According to PBE, substitutional fluorine on the oxygen site in cubic PbSiO3 (Pm-3m, #221) (1 in every 24 substituted) has a substitutional energy of 0.57 eV.
According to PBEsol, Sb substituting for Sn in SnSi5 (I-4m2) (1 in 5) has a substitutional energy of 0.43 eV.
At the LDA level, the (010) orthorhombic TaW surface (Imma, #74) (d_slab = 4.6 Å) shows an average DOS within approximately ±0.2 eV of the Fermi level of 1.197 states/eV per atom.
According to LDA, the (100) orthorhombic ordered Zr0.5Ti0.5Si surface (Pmn2_1, #31) (d_slab = 9.3 Å) has an average DOS within approximately ±0.2 eV of the Fermi level of 0.514 states/eV per atom.
At the HSE06+D3(BJ) level, the (010) β-LiAsSe2 surface (d_slab = 10.8 Å) shows a valence band maximum below the vacuum level of 5.60 eV.
According to PET-OMat-S+D3(BJ) (machine-learned potential), a neutral sulfur vacancy in hexagonal ordered AlSe0.5S0.5 (P-6m2, #187) (+1.5% biaxial epitaxial strain on (0001) (ordered-phase indexing), 32-atom simulation cell, elemental phases as reference) has a defect formation enthalpy ΔHf of 4.08 eV.
At the RPBE level, a neutral antimony vacancy (next to 5 S and 1 Te) in a sheet of ordered Sb2S1.5Te1.5 (20-site supercell) (remark: doubtful) shows a work function Φ of 6.10 eV.
According to PET-MAD-S 1.6 (machine-learned potential), the (010) surface of W3GeSi5 (Cm) (4.6 Å film) has a surface formation energy of 2.14 J m-2.
According to PBE+D3(BJ), a neutral zinc vacancy in trigonal ordered Mg0.5Zn0.5O (P3m1, #156) (36-site supercell) has a net spin magnetization integrated over the cell of 2 Bohr magnetons and a highest spin moment of any atom of 0.303 Bohr magnetons.
According to PBEsol, the (111) alpha-W surface (d_slab = 3.6 Å) has an average DOS within approximately ±0.2 eV of the Fermi level of 1.681 states/eV per atom.
At the PBE level, the (010) orthorhombic Ga2AlPAs2 surface (Imm2, #44) (d_slab = 12.0 Å) shows a calculated min. direct gap of 1.463 eV.
At the PET-OMAD-S (machine-learned potential) level, In2GaAlSbAs3 (Cm) shows a Voigt–Reuss–Hill shear modulus of 27.45 GPa, an E_Hill of 70.51 GPa, a highest Γ-point phonon frequency of the simulation cell of 347.4 1/cm, an In2GaAlSb4–In2GaAlAs4 mixing energy (R3m endmembers as reference) of -0.648 meV atom⁻¹, a VRH Poisson's ratio of 0.284 and a HV (empirical estimate) of 4.146 GPa.